{"formula": "AsSbOS2", "sg": "P4/nmm", "xc": "r²SCAN+D3(BJ)", "density of electronic states g(E) within roughly 0.2 eV on either side of the Fermi level [states/eV per atom]": 0.040}